Simulation summary

According to MACE-MPA-0 (machine-learned potential), GeSiCSn in #160 (remark: doubtful: it includes the strain energy of another functional's geometry) has a formation energy from the elements of 0.24 eV per atom.
At the PET-OMat-S (machine-learned potential) level, HgMgSe2 in P3m1 shows a formation energy from the elements of -0.71 eV per atom.
At the PBE+U level, RuGd₃O₇ in #63 shows a formation energy from the elements of -3.14 eV per atom.
According to DFT (LDA), InGa₂N₃ in #12 (remark: doubtful: it includes the strain energy of another functional's geometry) has a formation energy from the elements of -0.17 eV per atom.
According to DFT-PBEsol, KCrAs2O7 in C2 has a formation energy from the elements of -1.53 eV per atom.
According to DFT (LDA), WSeTe in P63mc has a formation energy from the elements of -0.32 eV per atom.
According to DFT-r2SCAN, ordered Sn₀.₂₅Ge₀.₅Si₀.₂₅O₂ in #44 has a formation energy from the elements of -2.03 eV per atom.
At the rev-vdW-DF2 level, ordered SnS₁.₅Se₀.₂₅Te₀.₂₅ in #156 (remark: doubtful: it includes the strain energy of another functional's geometry) shows a formation energy from the elements of -0.13 eV per atom.
At the DFT (LDA) level, ScIn₃Cu₄O₈ in #12 shows a formation energy from the elements of -1.61 eV per atom.
According to DFT-PBEsol, ordered Hf₀.₅Ti₀.₅NbN₂ in #25 has a formation energy from the elements of -1.60 eV per atom.
According to DFT-r2SCAN, MnCoCTe in #31 (remark: doubtful: it includes the strain energy of another functional's geometry) has a formation energy from the elements of 0.24 eV per atom.
According to DFT-PBE, Fe₉Nb₂Ta in #186 has a formation energy from the elements of -0.12 eV per atom.
At the DFT-PBE level, Y6FeCo2Ni15 in R3m shows a formation energy from the elements of -0.33 eV per atom.
At the PET-OMat-S (machine-learned potential) level, ordered Sn₀.₇₅Si₀.₂₅C in #215 shows a formation energy from the elements of 0.56 eV per atom.
According to RPBE+D3, ordered Mg₀.₅Hg₀.₅Se₀.₅Te₀.₅ in #25 (remark: doubtful: it includes the strain energy of another functional's geometry) has a formation energy from the elements of -0.52 eV per atom.
According to rev-vdW-DF2, InBN₂ in #8 has a formation energy from the elements of -0.13 eV per atom.
At the DFT-r2SCAN level, RhPtNi3Al10 in Pm shows a formation energy from the elements of -0.54 eV per atom.
At the PBE+rVV10L level, PtHfS₄ in #10 (remark: doubtful: it includes the strain energy of another functional's geometry) shows a formation energy from the elements of -0.95 eV per atom.
According to DFT-PBE, Fe₁₀Mo₂Ho in #71 has a formation energy from the elements of -0.01 eV per atom.
At the rVV10 level, AlV₃ in #223 shows a formation energy from the elements of -0.14 eV per atom.
According to MACE-MPA-0 (machine-learned potential), ordered Hf₀.₂₅Zr₀.₅Ti₀.₂₅Si in #6 has a formation energy from the elements of -0.86 eV per atom.
According to MACE-MPA-0+D3(BJ) (machine-learned potential), ordered Bi₂Se₁.₅Te₁.₅ in #6 has a formation energy from the elements of -0.30 eV per atom.
According to PBE+U, CrZrPb₂O₆ in #25 has a formation energy from the elements of -2.33 eV per atom.
At the DFT-PBEsol level, SiC in P-6m2 shows a formation energy from the elements of 0.95 eV per atom. When SiC (β, F-43m) is measured, the formation enthalpy is -65.27 kJ/mol (298.15 K).
According to MACE-MPA-0+D3(BJ) (machine-learned potential), ordered Mg₀.₇₅Zn₀.₂₅O in #166 has a formation energy from the elements of -2.60 eV per atom.
At the DFT-PBEsol level, a two-dimensional (2D) nanosheet of Sn₂PNCl₂ shows a formation energy from the elements of -0.23 eV per atom.
According to PW91, Ru₅Ti₃ in #229 (remark: doubtful: it includes the strain energy of another functional's geometry) has a formation energy from the elements of -0.38 eV per atom.
According to PET-OMAD-S (machine-learned potential), In4Al2N5P in Cm has a formation energy from the elements of -0.32 eV per atom.
At the DFT-r2SCAN level, Ge₃Sc₂Se₃Te₃ in #12 (remark: doubtful: it includes the strain energy of another functional's geometry) shows a formation energy from the elements of -0.70 eV per atom.
According to PBEsol+D3(BJ), ordered In₀.₈Al₀.₂P in #8 (remark: doubtful: it includes the strain energy of another functional's geometry) has a formation energy from the elements of -0.20 eV per atom.
At the DFT-PBE level, ordered Hf₀.₂Zr₀.₈O₂ in #139 (remark: doubtful: it includes the strain energy of another functional's geometry) shows a formation energy from the elements of -3.44 eV per atom.
According to DFT (LDA), wurtzite InAs in P63mc has a formation energy from the elements of -0.20 eV per atom. In experiments on InAs (F-43m), the formation enthalpy is -58.6 kJ/mol, or -0.304 eV/atom (298 K).